Pb3SeTe2 in Pmmn, (010) surface, 6.4 Å film by HSE06 hybrid DFT → surface energy 0.10 J/m²
Sc2FeAl4Si2 in I4/mmm by r2SCAN+rVV10 → density of electronic states g(E) within roughly 0.4 eV on either side of the Fermi level 0.401 states/eV per atom
Fe2Co3, (0001)-cut slab, about 10 Å thick ({111} on the underlying cubic axes), with Mn for the outermost Fe by DFT (PBEsol) (remark: doubtful) → magnetization M 0.40 μ_B/atom
Ni5CuAl4 in P4/mmm, (110)-oriented surface, 8.1 Å film by SOGGA (remark: doubtful) → density of electronic states g(E) within roughly 0.2 eV on either side of the Fermi level 0.539 states/eV per atom